Calculated properties

compound & case & functional & remark & result \\
\hline
Si-doped β-Ga$_2$O$_3$ (C2/m, 2.5% of Ga sites substituted, 9.5×10²⁰ cm⁻³) & charge-neutral periodic doping, site bonded to 4 oxygen atoms, cell fixed to the undoped r2SCAN lattice, no spin-orbit interaction & r²SCAN & not checked against measurements & Fermi energy E$_F$ above the conduction-band minimum (CBM) 1.034 eV \\
low quartz (O$_2$Si) & gold interstitial, net spin moment: 1 μB for charge 0, 0 μB for charge -1, metastable defect configuration for charge 0 & r²SCAN & one charge is never the lowest (negative U); such barriers missed their lab check, and real ones can be far lower & ΔE$_b$ for hole capture, q = -1 (classical, from potential energy curves along the configuration coordinate) 1.00 eV; non-radiative hole-capture barrier by Marcus theory, starting from charge state -1 0.57 eV \\